DFT results

## CdI2-type SiS2 (P-3m1)
r2SCAN+D3(BJ) results
total energy with respect to the I-42d structure: 95.56 meV/atom

## CuAu-ordered CuInS₂ (P-4m2)
rSCAN results
remark: doubtful: it includes the strain energy of another functional's geometry
total energy with respect to the I-42d structure: 1.17 meV/atom

## AgAlSe₂ (P3m1)
DFT (LDA) results
remark: doubtful: it includes the strain energy of another functional's geometry
total energy with respect to the I-42d structure: 48.83 meV/atom

## AgAlS₂ (R3m)
DFT (PBEsol) results
total energy with respect to the I-42d structure: 43.99 meV/atom

## As₂SnZn (P-4m2)
r2SCAN+D3(BJ) results
remark: doubtful: it includes the strain energy of another functional's geometry
total energy with respect to the I-42d structure: 4.51 meV/atom